| compound | symmetry | method | shear modulus [GPa] | Young's modulus of elasticity [GPa] |
|---|---|---|---|---|
| Mg16TeSe12S3 | P63/mmc | r²SCAN | 37 | 94 |
| monoclinic HfLaMnO$_6$Ti | P2/c | r²SCAN | 67 | 178 |